{"compound": "HfTaC2(10-10) surface", "space_group": "#166", "system": "film 5.5 angstroms in thickness", "method": "rev-vdW-DF2", "DOS within ~0.2 eV of EF [states/eV per atom]": 0.570}
{"compound": "Ni2GeSi(010) surface", "space_group": "#31", "system": "film 5.3 angstroms in thickness", "method": "PBE", "DOS within ~0.2 eV of EF [states/eV per atom]": 0.812}
{"compound": "L10 CoNi(110) surface", "system": "film 3.4 angstroms in thickness", "method": "PBEsol", "DOS within ~0.2 eV of EF [states/eV per atom]": 1.356, "spin polarisation of the electronic states near the Fermi level [%]": -74.38, "largest atomic spin magnetic moment [μB]": 1.917}
{"compound": "LaPd2As2", "space_group": "I4/mmm", "system": "(100) surface, 8.7 Å film", "method": "WC", "DOS within ~0.2 eV of EF [states/eV per atom]": 0.522}
{"compound": "Mn3Fe4", "space_group": "#166", "method": "PBEsol", "DOS within ~0.2 eV of EF [states/eV per atom]": 1.073, "spin polarisation of the electronic states near the Fermi level [%]": 43.11, "largest atomic spin magnetic moment [μB]": 2.122}
{"compound": "Ti4VCN4(001) surface", "space_group": "#71", "system": "film 22.3 angstroms in thickness", "method": "PBEsol", "DOS within ~0.2 eV of EF [states/eV per atom]": 0.434}
{"compound": "TiTaGe2Si2(100) surface", "space_group": "#5", "system": "film 8.5 angstroms in thickness", "method": "r2SCAN", "DOS within ~0.2 eV of EF [states/eV per atom]": 0.577}
{"compound": "Li3Ga2", "space_group": "#166", "method": "LDA", "DOS within ~0.2 eV of EF [states/eV per atom]": 0.182}